DFT results

According to DFT (r2SCAN), a film with its surfaces parallel to the (110) planes of Sr4Mg3Ag (thickness t ≈ 11 Å (ordered-cell indices)) has a density of states within about 0.2 eV of the Fermi level of 0.922 states/eV per atom. At the hybrid DFT (HSE06) level, the (100) surface of MgPd5Zn2 [I4/mmm] (4.1 Å film) shows a density of states within about 0.2 eV of the Fermi level of 0.105 states/eV per atom. According to hybrid DFT (HSE06), Co2Pt3Ni4 [C2/m] has a density of states within about 0.2 eV of the Fermi level of 0.317 states/eV per atom, a spin polarisation near the Fermi level of -38.07 % and a largest spin moment on one atom of 2.358 μB. According to r2SCAN+SOC, a (101)-oriented surface of Ti3Ru2Cu [P4/mmm] (slab thickness = 8.7 Å) has a density of states within about 0.2 eV of the Fermi level of 0.893 states/eV per atom. According to DFT (PBEsol), the (010) surface of LaRh6In5 [Cmmm] (13.6 Å film) has a density of states within about 0.2 eV of the Fermi level of 0.545 states/eV per atom. According to DFT (PBEsol), a (100)-oriented surface of AuAg2 [Immm] (slab thickness = 7.1 Å) (remark: doubtful) has a density of states within about 0.2 eV of the Fermi level of 0.404 states/eV per atom. At the DFT (PBEsol) level, a (010)-oriented surface of Zr3C2O [C2/m] (slab thickness = 4.9 Å) shows a density of states within about 0.2 eV of the Fermi level of 0.309 states/eV per atom. According to DFT (r2SCAN), a (11-20)-oriented surface of Ta4C2SbAs [P-6m2] (slab thickness = 6.6 Å) has a density of states within about 0.2 eV of the Fermi level of 0.522 states/eV per atom.